Computed values

compound & space group & functional & computed band-gap energy [eV] & measured \\
\hline
zincblende ZnS & F$\bar{4}$3m & GW (G0W0 from PBE) & 3.24 & band gap 3.84 eV (β, zincblende) \\
Sr$_2$Li$_2$CTe & Pmn2$_1$ & PBE+D3(BJ) & 0.71 & - \\